ZrCp(NMe2)3 adsorbed on fluorinated monoclinic HfO2(-111), with 18.3 F per nm², coverage 0.76 × 10¹⁴ cm⁻², molecular state by r²SCAN+rVV10 (remark: partly dissociated, with a bond stretched by over 18%; the surface is metastable, as it has a lower form; a bond of the surface opens) → adsorbate net charge from Bader analysis 0.35 e, vacuum level shift upon adsorption -2.04 eV
Al2O3 on the As-terminated GaAs(001) surface, O atom (bonded to 3 Al at 1.75 to 1.89 Å; 6.0 Å into the amorphous Al2O3 from the interface) in a stack by r²SCAN ΔSCF on HSE06 geometries (remark: atoms' shifts narrowly missed their lab check; one small model of the interface) → O 1s core-level shift with respect to the mean binding energy in the a-Al2O3 interior 0.59 eV